Compound  System  Functional  Remark  Result
slab model of the orthorhombic Pca21 HfO$_{2}$ (010) surface (free-standing, 6 cation layers)  polar c axis, 2×1 supercell, clean surfaces  HSE06 on r2SCAN+rVV10 geometries  not checked against measurements  γ$_{surf}$ (mean of both faces) 1.71 J/m2; ΔE vs. bulk monoclinic (P21/c) 540.7 meV per cation; parent-crystal ΔE vs. bulk monoclinic (P21/c) 72.4 meV per cation; unsigned vacuum potential jump ΔV$_{vac}$ between opposite faces 0.03 eV
slab model of the orthorhombic Pca21 ZrO$_{2}$ (011) surface (free-standing, 6 cation layers)  P ∥ c, 1×2 cell, 1 O²⁻ moved (P− face → P+ face) per 76 Å²  r2SCAN on r2SCAN+rVV10 geometries  not checked against measurements  γ$_{surf}$ (mean of both faces) 1.54 J/m2; ΔE vs. bulk monoclinic (P21/c) 658.0 meV per cation; parent-crystal ΔE vs. bulk monoclinic (P21/c) 50.0 meV per cation; vacuum level difference between the polar faces (positive minus negative) 0.30 eV